First-principles data

With vdW-DF3-opt1, we obtain for a (010)-oriented Mg1 Pt2 Sn3 Sr2 surface (space group Cm, No. 8) (slab thickness = 8.8 Å) a density of states within about 0.2 eV of the Fermi energy of 0.457 states/eV per atom.
Calculations on Pb2 S1 Se1 Sn1 Te1 (space group Cmcm, No. 63) with MACE-MPA-0 (machine-learned potential) yield a volume per atom of 30.5 Å^3/atom.
With PBEsol, we obtain for a neutral copper monovacancy (V_Cu) (site 2 of 3) in Ag4 Cu3 (space group I4mm, No. 107) (calculated in a cell of 35 atoms) a density of states within about 0.4 eV of the Fermi energy of 0.284 states/eV per atom.
Calculations on a neutral ruthenium monovacancy (V_Ru) (14-fold site) in Ru5 Si3 (space group P63/mcm, No. 193) (32-atom supercell, Ru-rich conditions) with r2SCAN yield an E_f of 0.09 eV.
Calculations on a (11-20)-oriented K1 O6 Ru1 Te1 surface (space group P312, No. 149) (slab thickness = 5.2 Å) with HSE06 (remark: not the ground state) yield an ionization potential of 6.36 eV.
With r2SCAN, we obtain for ordered K2.5Li0.5As (space group R-3m, No. 166) a Hill-averaged shear modulus G_H of 6.64 GPa, a Hill-averaged Young's modulus of 17.54 GPa, an elastic stiffness c11 of 33.39 GPa, an elastic stiffness c12 of 14.37 GPa, an elastic stiffness c13 of 3.38 GPa and an elastic stiffness c33 of 38.53 GPa.
Calculations on Cs2TlAs (space group P21/m) with PET-OMat-S (machine-learned potential) (remark: without LO-TO splitting) yield a highest optical phonon frequency at Γ of 116 cm-1.
Calculations on Mg1 Sc1 Y1 (space group P4/nmm, No. 129) with r2SCAN yield a cell length a of 3.394 Å, a lattice constant c of 13.98 Å, a D_calc of 3.263 g/cm³, a mean nearest-neighbor separation of 3.260 Å and a shortest nearest-neighbor distance of 3.107 Å.
With SCAN+rVV10, we obtain for zinc-blende GaSb (space group F-43m) a theoretical gap between the highest occupied and lowest unoccupied levels of 0.000 eV.
With PBEsol, we obtain for Ca1 Sc1 Se2 (space group P4/nmm, No. 129) (remark: without LO-TO splitting) a highest optical phonon frequency at Γ of 250 cm-1.
With AM05, we obtain for a (010)-oriented Ge1 N2 O1 Ti1 surface (space group Cc, No. 9) (slab thickness = 9.0 Å) an ionization potential of 4.97 eV.
Calculations on a lutetium atom occupying an yttrium lattice site (Lu_Y) (site 2 of 2) in Al2 N7 Sc2 Y3 (space group R-3m, No. 166) (site fraction 1/9) with RS-DDH+SOC yield a theoretical largest energy gap near the Fermi level of 0.941 eV and a theoretical gap between the highest occupied and lowest unoccupied levels of 0.941 eV.